DFT (r2SCAN) run on B₇N₄P₃ (space group Cm) finished: calculated band gap = 0.71 eV
HSEsol run on Rb2Sb2Al2O7 (space group P-3m1), (10-10) surface, 14.8 Å film finished: calculated band gap = 0.72 eV
hybrid DFT (HSE06) run on ordered Mg₀.₅Cd₀.₅S (space group P-4m2), (100) surface, 6.1 Å thick film finished: calculated band gap = 3.19 eV
r2SCAN+SOC run on Zr₅Ru₄Cu (space group P4/mmm) finished: calculated band gap = 0.00 eV